Computed values

When hole-type charge carriers in Se in C222₁, no. 20 is calculated with r²SCAN with spin–orbit coupling, the thermoelectric power (TEP) at 900 K with doping of 1e+18 per cubic centimetre is 774 μV K⁻¹, the thermoelectric power (TEP) at 900 K with doping of 1e+19 per cubic centimetre is 582 μV K⁻¹, the thermoelectric power (TEP) at 900 K with doping of 1e+20 per cubic centimetre is 386 μV K⁻¹ and the thermoelectric power (TEP) at 900 K with doping of 1e+21 per cubic centimetre is 202 μV K⁻¹.

We ran HSE06 with spin–orbit coupling on free carriers (electrons) in CuSbS₃ in R3̄, no. 148 and found that its thermoelectric power (TEP) at 900 K with doping of 1e+18 per cubic centimetre is -420 μV K⁻¹, its thermoelectric power (TEP) at 900 K with doping of 1e+19 per cubic centimetre is -358 μV K⁻¹, its thermoelectric power (TEP) at 900 K with doping of 1e+20 per cubic centimetre is -194 μV K⁻¹ and its thermoelectric power (TEP) at 900 K with doping of 1e+21 per cubic centimetre is -76 μV K⁻¹.

We ran HSE06 with spin–orbit coupling on free carriers (electrons) in BaYAgSe₂S in Cmcm, no. 63 and found that its thermoelectric power (TEP) at 900 K with doping of 1e+18 per cubic centimetre is -579 μV K⁻¹, its thermoelectric power (TEP) at 900 K with doping of 1e+19 per cubic centimetre is -382 μV K⁻¹, its thermoelectric power (TEP) at 900 K with doping of 1e+20 per cubic centimetre is -195 μV K⁻¹ and its thermoelectric power (TEP) at 900 K with doping of 1e+21 per cubic centimetre is -64 μV K⁻¹.

We ran HSE06 with spin–orbit coupling on hole-type charge carriers in La₂SnO₅ in Pbam, no. 55 and found that its thermoelectric power (TEP) at 900 K with doping of 1e+18 per cubic centimetre is 782 μV K⁻¹, its thermoelectric power (TEP) at 900 K with doping of 1e+19 per cubic centimetre is 584 μV K⁻¹, its thermoelectric power (TEP) at 900 K with doping of 1e+20 per cubic centimetre is 386 μV K⁻¹ and its thermoelectric power (TEP) at 900 K with doping of 1e+21 per cubic centimetre is 194 μV K⁻¹.

We ran r²SCAN with spin–orbit coupling on free carriers (electrons) in orthorhombic SnS in Pnma, no. 62 (remark: The undoped crystal's own electrons and holes change the coefficient by 10 μV/K or more up to 10¹⁸ per cm³ at 600 K and up to 10¹⁹ at 900 K, and the second set's often at heavier doping and lower temperature too. Those values hang on the gap, and on giving electrons and holes the same relaxation time. r2SCAN usually makes a gap too narrow. HSE06 gives these bands a gap of 0.66 eV) and found that its thermoelectric power (TEP) at 900 K with doping of 1e+18 per cubic centimetre is -128 μV K⁻¹, its thermoelectric power (TEP) at 900 K with doping of 1e+19 per cubic centimetre is -279 μV K⁻¹ and its thermoelectric power (TEP) at 900 K with doping of 1e+20 per cubic centimetre is -137 μV K⁻¹.

When free carriers (electrons) in SrAg₂SnSe₂S₂ in C2, no. 5 is calculated with HSE06 with spin–orbit coupling, the thermoelectric power (TEP) at 900 K with doping of 1e+18 per cubic centimetre is -460 μV K⁻¹, the thermoelectric power (TEP) at 900 K with doping of 1e+19 per cubic centimetre is -286 μV K⁻¹ and the thermoelectric power (TEP) at 900 K with doping of 1e+20 per cubic centimetre is -123 μV K⁻¹.

When free carriers (electrons) in SiSeS in Ima2, no. 46 is calculated with r²SCAN with spin–orbit coupling, the thermoelectric power (TEP) at 900 K with doping of 1e+18 per cubic centimetre is -642 μV K⁻¹, the thermoelectric power (TEP) at 900 K with doping of 1e+19 per cubic centimetre is -444 μV K⁻¹, the thermoelectric power (TEP) at 900 K with doping of 1e+20 per cubic centimetre is -251 μV K⁻¹ and the thermoelectric power (TEP) at 900 K with doping of 1e+21 per cubic centimetre is -98 μV K⁻¹.

When holes in Ca2Ta2O7 in Fd-3m is calculated with HSE06 with spin–orbit coupling, the thermoelectric power (TEP) at 900 K with doping of 1e+18 per cubic centimetre is 818 μV K⁻¹, the thermoelectric power (TEP) at 900 K with doping of 1e+19 per cubic centimetre is 620 μV K⁻¹, the thermoelectric power (TEP) at 900 K with doping of 1e+20 per cubic centimetre is 422 μV K⁻¹ and the thermoelectric power (TEP) at 900 K with doping of 1e+21 per cubic centimetre is 224 μV K⁻¹.

We ran r²SCAN with spin–orbit coupling on holes in Cu3AsS4 in P-43m (remark: The undoped crystal's own electrons and holes change the coefficient by 10 μV/K or more up to 10²¹ per cm³ at 300 K, up to 10²¹ at 600 K and up to 10²¹ at 900 K, and the second set's often at heavier doping and lower temperature too. Those values hang on the overlap, and on giving electrons and holes the same relaxation time. r2SCAN can close a real gap. HSE06 gives these bands no gap) and found that its thermoelectric power (TEP) at 900 K with doping of 1e+18 per cubic centimetre is 43 μV K⁻¹, its thermoelectric power (TEP) at 900 K with doping of 1e+19 per cubic centimetre is 43 μV K⁻¹, its thermoelectric power (TEP) at 900 K with doping of 1e+20 per cubic centimetre is 44 μV K⁻¹ and its thermoelectric power (TEP) at 900 K with doping of 1e+21 per cubic centimetre is 49 μV K⁻¹.

When free carriers (electrons) in PbTi₂O₅ in Pmmn, no. 59 is calculated with r²SCAN with spin–orbit coupling, the thermoelectric power (TEP) at 900 K with doping of 1e+18 per cubic centimetre is -732 μV K⁻¹, the thermoelectric power (TEP) at 900 K with doping of 1e+19 per cubic centimetre is -533 μV K⁻¹, the thermoelectric power (TEP) at 900 K with doping of 1e+20 per cubic centimetre is -335 μV K⁻¹ and the thermoelectric power (TEP) at 900 K with doping of 1e+21 per cubic centimetre is -138 μV K⁻¹.

When free carriers (electrons) in K₃B₆O₁₀Cl in R3m, no. 160 is calculated with HSE06 with spin–orbit coupling, the thermoelectric power (TEP) at 900 K with doping of 1e+18 per cubic centimetre is -557 μV K⁻¹, the thermoelectric power (TEP) at 900 K with doping of 1e+19 per cubic centimetre is -360 μV K⁻¹ and the thermoelectric power (TEP) at 900 K with doping of 1e+20 per cubic centimetre is -175 μV K⁻¹.

When hole-type charge carriers in ThTe₃ in P2₁/m, no. 11 is calculated with r²SCAN with spin–orbit coupling (remark: The undoped crystal's own electrons and holes change the coefficient by 10 μV/K or more up to 10¹⁹ per cm³ at 600 K and up to 10²⁰ at 900 K, and the second set's often at heavier doping and lower temperature too. Those values, of which some even have their sign reversed, hang on the gap, and on giving electrons and holes the same relaxation time. r2SCAN usually makes a gap too narrow. HSE06 gives these bands a gap of 0.76 eV), the thermoelectric power (TEP) at 900 K with doping of 1e+18 per cubic centimetre is -315 μV K⁻¹, the thermoelectric power (TEP) at 900 K with doping of 1e+19 per cubic centimetre is -208 μV K⁻¹, the thermoelectric power (TEP) at 900 K with doping of 1e+20 per cubic centimetre is 262 μV K⁻¹ and the thermoelectric power (TEP) at 900 K with doping of 1e+21 per cubic centimetre is 152 μV K⁻¹.